Simulation summary

Formula, Space group, Case, Theory, Remark, Result
"interstitial Ta solute atom in hydrogen-containing amorphous silicon nitride (SiN:H, 20% H)", -, "net charge +2, mean of per-cell minimum-energy sites", r2SCAN, this method missed its lab check; the glass is a bond-switching model, distance from Ta to its nearest atom 1.89 Å
SiC, F-43m, "Ta on Si's site at the perfect screw dislocation, Burgers vector 1/2⟨110⟩, line along ⟨110⟩, core structure: glide set, reconstructed with a double period, one defect per 12.3 Å of line", r2SCAN, -, "distance from Ta to its nearest atom (in the bulk, charge +1) 2.02 Å; Löwdin charge of Ta (in the bulk, charge +1) 1.25 e"